First-principles data

crystal	system	functional	remark	result
CH3CO adsorbed on Ru(10-15)	-	optB88-vdW//rev-vdW-DF2	the same calculation in rev-vdW-DF2 missed its lab check	formation energy w.r.t. CH4(g) + H2O(g) + H2(g) 1.09 eV
Ir(cyclo[CH2CHCHCHCHCH])(ads) on iridium (211)	-	RPBE//rev-vdW-DF2	the same calculation in rev-vdW-DF2 missed its lab check	E_f [reference phases: Ir(s), CH4(g), H2(g)] 6.05 eV
N occupying the oxygen site in amorphous 1:4:1 In-Ga-Zn oxide	in place of an O atom that had three Ga neighbors at 1.83, 1.87 and 1.97 Å, Fermi level at the bottom of the conduction band, with 1/2 N2 and 1/2 O2 as references	HISS	a learned potential made the glass; not checked against measurements, and a related check on crystals missed; one site in one model	formation energy in charge state +1 6.83 eV; formation energy in charge state -1 3.33 eV
Rh(CH3C(O)CHC(CH2)O)(C2H4)2 adsorbed on a (111)-oriented rhodium substrate	-	r2SCAN+rVV10//rev-vdW-DF2	the same calculation in rev-vdW-DF2 missed its lab check; the slab's lower magnetic state isn't used	E_f (vs. Rh(s), CH4(g), H2O(g), H2(g)) 8.25 eV
single H atom trapped in an O vacancy in low-density amorphous InGaZnO4 (5.24 g cm⁻³)	average over sites, Fermi energy at the conduction band bottom, with respect to ½O2 and ½H2	HSE06	a learned potential made the glass; not checked against measurements; some of its traps are shallow in r2SCAN, and may ionise in a larger cell	formation energy in charge state -1 4.21 eV
cyclo-C(CC)CCH(O)CHCHCH adsorbed on Mo(111)	-	RPBE//rev-vdW-DF2	the same calculation in rev-vdW-DF2 missed its lab check	formation energy w.r.t. CH4(g) + H2O(g) + H2(g) 9.72 eV
adsorbed CH3CNC(CH3)NC(CH2)CH2 on the Ni-terminated (100) surface of δ-Ni2Si (axis convention b < a < c)	-	r2SCAN+rVV10//rev-vdW-DF2	the same calculation in rev-vdW-DF2 missed its lab check	formation energy w.r.t. CH4(g) + NH3(g) + H2(g) 7.90 eV
Ti(CH3)(NH)Cl3 adsorbed on N/Ti-terminated TiN(100)	-	r2SCAN+rVV10//rev-vdW-DF2	the same calculation in rev-vdW-DF2 missed its lab check	formation energy relative to Ti(s), CH4(g), HCl(g), NH3(g) and H2(g) -7.09 eV
CH3C(CH)NC(CH3)(O)NC(CH2)CH2 adsorbed on the Cu(111) surface	-	rev-vdW-DF2	this method missed its lab check	formation energy relative to CH4(g), NH3(g), H2O(g) and H2(g) 10.53 eV
Si(CH3)2 adsorbed on Ni(111)	-	optB88-vdW//rev-vdW-DF2	the same calculation in rev-vdW-DF2 missed its lab check	formation energy w.r.t. CH4(g) + SiH4(g) + H2(g) -0.74 eV
Ni(dmap) adsorbed on Ni/Si-terminated NiSi(010) (axes b < a < c)	dmap: 1-dimethylamino-2-propoxide	rev-vdW-DF2	this method missed its lab check	formation energy relative to Ni(s), CH4(g), H2O(g), NH3(g) and H2(g) 1.66 eV
cyclo[CH2CH2CH2CH2CH] adsorbed on Si-terminated C49-TiSi2(021) (axes a < c < b)	-	r2SCAN+rVV10//rev-vdW-DF2	the same calculation in rev-vdW-DF2 missed its lab check	reaction energy of formation from gaseous CH4 and gaseous H2 3.40 eV